Formula; Symmetry; System; Functional; Remark; Result
Ba2CaAu intermetallic; Pmmn; -; PET-OMAD-S (machine-learned potential); -; E_f -0.32 eV/atom
strontium molybdenum oxide (Sr2MoO5); C2; -; PBEsol; doubtful; CBM effective mass 5.38 m_0
Ge2N2O; Imm2; +2% equibiaxial strain in (100), other strain components zero; PBEsol; -; CBM effective mass 0.33 m_0
MAX-phase GaNb2C; -; +2.4% strain applied along the [11-20] axis; PBEsol; -; volume per atom 14.3 A^3/atom
SrBr2; R-3m; -; r2SCAN; -; hole eff. mass (directional harmonic avg.) 0.974 m_0
Zr2WAl2 intermetallic; P4/mbm; -; PBEsol; -; E_f -0.22 eV/atom
Ag9Cu; Pmmm; -; EAM (force field); doubtful: it relaxed to a cell whose proportions differ from the given one's by over 8%; B0 109 GPa
La3Cu7Pd2 intermetallic; R-3m; -; r2SCAN; -; "ρ_calc 8.548 g cm⁻³; ⟨dNN⟩ 2.711 Å; lattice constant a 5.227 Å; cell parameter along the c axis 26.46 Å; average distance from the Cu site to its first coordination shell 2.639 Å"